LAK on r²SCAN geometries run on a-InGaZnO4 at a low density of 5.24 g/cm³, O atom (bonded to 2 Ga and 1 Zn at 1.84 to 2.04 Å), defect-free, quenched sample 4 (remark: such values missed their lab check; a learned potential made the glass) finished: oxygen-17 quadrupolar coupling C_Q = 5.73 MHz